DFT results

Within DFT (r2SCAN), NaGeOsO5 [C2/c] is found to have an electron mass (at 2° from c) of 0.70 m_e, an electron mass (along b) of 5.2 m_e and an electron mass (at 2° from the normal to the bc plane) of 9.7 m_e. Within DFT (r2SCAN), CaAg₂ZnF₈ [P1̄, #2] is found to have a shear modulus of 17.3 GPa, a Young's modulus of 47.3 GPa, a Poisson ratio of 0.37, a density of 4.59 g/cm³, a hydrostatic bulk modulus of 53.9 GPa and a universal anisotropy index of 9.5. Within r²SCAN with spin–orbit coupling, SrAgF₆ [P1̄, #2] is found to have an orbital moments (spins along [1 0.84 0.59], Ag) of 0.005 μB and an orbital moments (spins along [1 −0.27 −0.43], Ag) of 0.061 μB. La₂Ni₃ZnAs₄ [P4̄m2, #115] was studied in DFT (r2SCAN), where its interband ε2 (0.5 eV) equals 63, its interband ε2 (0.75 eV) equals 39, its interband ε2 (1 eV) equals 21, its interband ε2 (1.25 eV) equals 15, its interband ε2 (1.5 eV) equals 16 and its interband ε2 (2 eV) equals 17.